Simulation summary

Pd12CuIn3 [P4/mmm] was studied in DFT-r2SCAN, where its perceptual lightness L* equals 82, its CIELAB a* equals 0.00, its b* equals 3 and its C* equals 3.
monoclinic gadolinium americium sulfide (Gd₃AmS₆) [P2₁/m] was studied in DFT-r2SCAN, where its saturation magnetic polarisation Js equals 0.29 T.
tetragonal TiGeAs [P4/nmm] was studied in DFT-r2SCAN, where its perceptual lightness L* equals 76, its CIELAB a* equals 2, its b* equals -5 and its C* equals 5.
Within DFT-r2SCAN, tetragonal terbium nickel silicide (TbNi₂Si₂) [I4/mmm] is found to have an average Tb Bader charge of 1.62 e, an average Ni Bader charge of -0.59 e and an average Si Bader charge of -0.22 e.
monoclinic Ca-Ga-Sn compound Ca₄Ga₂Sn₅ [P2/m] was studied in DFT-r2SCAN, where its perceptual lightness L* equals 78, its CIELAB a* equals -1, its b* equals 3 and its C* equals 3.
Within DFT-HSE06, monoclinic thallium barium ruthenium oxide (TlBa₂RuO₆) [C2/m] is found to have a calculated energy gap of 1.70 eV.
tetragonal calcium nickel cobalt oxide (Ca₂NiCoO₆) [I4/m] was studied in DFT-HSE06, where its highest Co on-site moment magnitude within atom-centered spheres equals 2.42 μB, its highest Ni on-site moment magnitude within atom-centered spheres equals 0.89 μB and its highest O on-site moment magnitude within atom-centered spheres equals 0.15 μB.
Within r²SCAN+U shifted to the HSE06 gap, orthorhombic europium uranium oxide (EuUO₃) [Pnma] is found to have a refractive index in the long-wavelength limit of 2.27, an electronic part of the relative permittivity (εel) of 5.14, a real refractive index (589 nm) of 2.73, a Δn(λ → ∞) of 0.044, a 589 nm birefringence of 0.037 and an energy at which direct absorption first reaches 1 per micrometre of 2.12 eV.
triclinic indium uranium oxide (InU₃O₁₀) [P1̄] was studied in r²SCAN+U, where its magnetization M equals 0.00 μB per atom.
orthorhombic Ti-Mn-Al compound TiMnAl [Amm2] was studied in DFT-r2SCAN, where its average Ti Bader charge equals 1.13 e, its average Mn Bader charge equals -1.09 e and its average Al Bader charge equals -0.04 e.
Within DFT-r2SCAN, tetragonal Ba-Ir-In compound BaIrIn₃ [I4mm] is found to have an unscreened intraband plasma energy of 4.46 eV, a minimum unscreened plasma energy over polarizations of 3.84 eV, a first (lowest) plasmon energy of 10.99 eV, a plasmonic FOM (−Re ε/Im ε) at 633 nm of 0.65, a solar-weighted absorptance of an optically thick sample of 39 % and a daylight transmission at 10 nm thickness of 41 %.
cubic Pd-Ag-Sn compound Pd₂AgSn [Fm3̄m] was studied in DFT-r2SCAN, where its interband contribution to ε2 at 0.5 eV equals 25, its interband contribution to ε2 at 0.75 eV equals 6.6, its interband contribution to ε2 at 1 eV equals 2.9, its interband contribution to ε2 at 1.25 eV equals 1.7, its interband contribution to ε2 at 1.5 eV equals 1.2 and its interband contribution to ε2 at 2 eV equals 4.5.